First-principles data

- gas-phase reaction Fe(CO)4(NCMe) → Fe(CO)4 + MeCN, NCMe: acetonitrile: r2SCAN-D4//PBE0-D3(BJ) (remark: this method missed its lab check; a ground state's spin is unsure) DH_298 (bond dissociation enthalpy) 111.4 kJ/mol
- GaN, Si_Ga defect: DD-RSH-CAM (remark: a further charge may be stable; this method missed its lab check) q_max (stable charge states) 1 e, lowest stable defect charge state 0.00 e
- atomic Ru adsorbed on Ru(10-15): RPBE//rev-vdW-DF2 (remark: the same calculation in rev-vdW-DF2 missed its lab check) ΔE_f (reference: Ru(s)) 0.36 eV
- amorphous oxide of In and Zn in the atomic ratio 1:3, O atom (bonded to 1 In and 3 Zn at 1.91 to 2.22 Å), melt-quench model no. 3, without defects: r2SCAN (remark: such values missed their lab check; a learned potential made the glass) ¹⁷O QCC (C_Q) 1.31 MHz, asymmetry parameter η of the electric field gradient tensor 0.33
- a-InGaZnO4 (cooling rate 3 K/ps), O atom (bonded to 2 Ga and 1 Zn; to 3 Ga and 1 Zn without the defect; 3.18 Å from the defect) at an O vacancy (charge +2; the missing O was bonded to 1 In and 2 Ga; nearest metals Ga at 2.2 Å, In at 2.5 Å, Ga at 2.7 Å, Ga at 3.2 Å and In at 3.7 Å): LAK on r2SCAN geometries (remark: such values missed their lab check; a learned potential made the glass; includes a lasting rearrangement of the glass) ¹⁷O QCC (C_Q) -4.58 MHz
- Si, V_Si–Li_i pair, net charge +1, S = 1 spin state, roughly Cs-symmetric: PBEsol on HSE06 geometries (remark: such values missed their lab check; not corrected for spin contamination; values under 150 MHz may be the supercell's) ZFS parameter D (spin-spin only) 603 MHz, spin-spin ZFS parameter abs(E_SS) 18 MHz
- Mo(CH3C(CH2)(CH3)N) adsorbed on Mo(321): r2SCAN+rVV10//rev-vdW-DF2 (remark: the same calculation in rev-vdW-DF2 missed its lab check) formation energy referenced to solid Mo and gas-phase CH4, NH3 and H2 1.82 eV
- SiCl2OCH3* → CH3O* + SiCl2* on Si-terminated TaSi2(10-12): RPBE//rev-vdW-DF2 (remark: not checked against measurements) reaction energy for separately adsorbed reactants and products 0.34 eV
- Ir(cyclo[CCHCHCHCH]) adsorbed at the (211) face of Ir: rev-vdW-DF2 minimum Ir(ads)-Ir(surf) bond distance 2.57 Å, shortest interfacial C–Ir bond, adsorbate C to surface Ir 2.13 Å, adsorbate Ir–C bond length 2.14 Å, maximum C–C bond distance in the adsorbate 1.51 Å
- AlH2(dmap) adsorbed on Al/Ni-terminated NiAl(110), dmap: 1-dimethylamino-2-propoxide: rev-vdW-DF2 (remark: this method missed its lab check) E_ad (negative = bound) -2.17 eV, ΔE_f (vs. Al(s), CH4(g), H2O(g), NH3(g), H2(g)) 1.56 eV
- splitting of surface-bound Ta(HBr)(NH2)Br2 into surface-bound Ta(NH2)Br2 and HBr on the nitrogen-terminated (10-11) face of the epsilon phase of TaN: harmonic transition-state theory on RPBE//rev-vdW-DF2 (remark: only an estimate, as no saddle converged) log10 of the reverse reaction rate per site in s⁻¹ at unit coverages and 300 °C 7.8
- AlN, H_N defect, neutral, off-site H, vacancy–interstitial-like, defect concentration 1×10²⁰ cm⁻³: PBEsol (partly with r2SCAN force constants) + T-matrix and Boltzmann transport (remark: the same calculation in r2SCAN missed its lab check) average defect scattering rate of 2 THz phonons from mass contrast alone 0.029 ns⁻¹, average defect scattering rate of 3 THz phonons from mass contrast alone 0.14 ns⁻¹, average defect scattering rate of 4 THz phonons from mass contrast alone 0.40 ns⁻¹, average defect scattering rate of 6 THz phonons from mass contrast alone 1.9 ns⁻¹, average defect scattering rate of 8 THz phonons from mass contrast alone 8.1 ns⁻¹, average defect scattering rate of 12 THz phonons from mass contrast alone 5.7 ns⁻¹
- α-quartz SiO2 (P3221), Pt on Si's site, charge +1, spin 1/2, about C2 symmetry, nucleus: Si with 4 O at 1.59 to 1.68 Å, 3.15 Å from the atom with the most spin, mean of 2 alike: HSE06 (remark: the ground state is unsure) spin-up minus spin-down electron count in the atom's Voronoi cell -0.001 electrons, s-projected spin magnetization within the atom's PAW sphere -0.001 electrons, integrated p spin density inside the atomic PAW sphere -0.002 electrons
- interstitial F in amorphous In-Ga-Zn oxide (In:Ga:Zn = 1:2:1), at a site where it rests at charge -1 as a fluoride ion, with F bonded to Ga at 1.90 Å, Ga at 2.10 Å, Fermi level at the conduction band minimum, against ½F2: HISS (remark: a learned potential made the glass; not checked against measurements; one site in one model; includes a lasting rearrangement of the glass) E_form, charge state -1 -3.91 eV
- polar orthorhombic (Pca21) ZrO2 with Sc on 12.5% of the cation sites and F on 6.25% of the anion sites, stress-free, one quasi-random Zr28Sc4O60F4 cell: LDA (remark: not checked against measurements) a 5.202 Å, lattice constant b 5.010 Å, unit-cell dimension along the c axis 5.038 Å
- amorphous Ga2O3, Ga atom (neighbours O at 1.84, 1.92, 1.97 and 2.02 Å; H at 1.71 Å; nearest metal Ga at 2.87 Å; 1.7 Å from the defect) at an O vacancy holding one H (charge +1; as H on metal; the missing O was bonded to 3 Ga; nearest metals Ga at 1.7 Å, Ga at 1.9 Å, Ga at 2.5 Å, Ga at 3.1 Å and Ga at 3.5 Å): HSE06 ΔSCF on r2SCAN geometries (remark: not checked against measurements; a learned potential made the glass; without the cell's charged background, about 0.2 eV higher per unit of positive charge) Ga 2p XPS binding energy shift vs. the mean over Ga atoms in the defect-free film 0.57 eV